DFT results

Q: What does PBEsol give for γ''-NbNi3 [I4/mmm]?
A: The resistivity times mean free path, ρλ (in the basal plane) is 11.45 10⁻¹⁶ Ω m² and the resistivity times mean free path, ρλ (along c) is 19.07 10⁻¹⁶ Ω m².

Q: What does PBE give for D022 VNi3 (4 GPa)?
A: The resistivity times mean free path, ρλ (in the basal plane) is 11.80 10⁻¹⁶ Ω m² and the resistivity times mean free path, ρλ (along c) is 12.05 10⁻¹⁶ Ω m².

Task: estimate the PBE result for AlB2-type MgB2 [#191].
Answer: resistivity times mean free path, ρλ (in the basal plane) 8.449 10⁻¹⁶ Ω m² and resistivity times mean free path, ρλ (along c) 10.60 10⁻¹⁶ Ω m²

Task: estimate the PBEsol result for AlNi intermetallic [#166].
Answer: resistivity times mean free path, ρλ (in the basal plane) 11.14 10⁻¹⁶ Ω m² and resistivity times mean free path, ρλ (along c) 6.663 10⁻¹⁶ Ω m²

Q: What does PBEsol give for LaCu2 intermetallic [#191] (4.5 GPa)?
A: The resistivity times mean free path, ρλ (in the basal plane) is 9.301 10⁻¹⁶ Ω m² and the resistivity times mean free path, ρλ (along c) is 14.71 10⁻¹⁶ Ω m².

Q: What does PBE give for Ti [#191]?
A: The resistivity times mean free path, ρλ (in the basal plane) is 15.35 10⁻¹⁶ Ω m², the resistivity times mean free path, ρλ (along c) is 17.21 10⁻¹⁶ Ω m² and the energy relative to the hcp structure is -5.96 meV/atom.

Task: estimate the PBEsol result for Al2NiAg intermetallic [#160] (at the lattice parameters of Co2NiAg).
Answer: resistivity times mean free path, ρλ (in the basal plane) 8.565 10⁻¹⁶ Ω m² and resistivity times mean free path, ρλ (along c) 9.957 10⁻¹⁶ Ω m²

Q: What does PBEsol give for IrPtAl2 intermetallic [#123] (at the lattice parameters of CoPtAl2)?
A: The resistivity times mean free path, ρλ (in the basal plane) is 10.91 10⁻¹⁶ Ω m² and the resistivity times mean free path, ρλ (along c) is 8.620 10⁻¹⁶ Ω m².